Computed values

- baddeleyite-type HfO<sub>2</sub>, Te<sub>O</sub> defect, charge +1, spin 1/2, on the O site with 3 Hf at a mean 2.08 Å, about C1 symmetry, nucleus: Te with 2 O at 2.43 to 2.63 Å and 4 Hf at 2.58 to 2.93 Å, part of the defect and with the most spin: HSE06 hybrid DFT (remark: this charge is never the stable one; the isotropic part lacks core polarization; in a test radical the isotropic part was over 25% off the all-electron value) principal ¹²⁵Te hyperfine value (smallest in size) 651 MHz, principal ¹²⁵Te hyperfine value (middle in size) 675 MHz, principal ¹²⁵Te hyperfine value (largest in size) -1567 MHz